Computed values

Ni7In3 in C2/m, (010) surface, 5.7 Å film; hybrid DFT (HSE06) (remark: doubtful: it includes the strain energy of another functional's geometry); E$_{surf}$ 1.60 J m-2
BiAgF$_{4}$(101) in P4/mmm, 13.0 Å thick film; hybrid DFT (HSE06); E$_{surf}$ 0.24 J m-2
AlRu$_{3}$Ta$_{2}$(101) in P4/mmm, 8.8 Å thick film; PET-MAD-S 1.6 (machine-learned potential); E$_{surf}$ 3.06 J m-2
Sr3In4Ge2 in C2/m, (010) surface, 6.9 Å film; PET-OMAD-S (machine-learned potential); E$_{surf}$ 0.70 J m-2